| compound | space group | theory | orientationally averaged linear TEC α at T = 300 K (GGA-PBEsol) [ppm/°C] | average linear thermal expansion coefficient from 300 to 1000 K calculated with PBEsol [ppm/°C] | PBEsol Grüneisen parameter γ at 300 K | PBEsol thermal pressure coefficient at 300 K [MPa/K] |
|---|---|---|---|---|---|---|
| orthorhombic Pd2Ga | Pnma | PBEsol, quasi-harmonic to first order | 12.1 | 12.5 | 2.26 | 6.30 |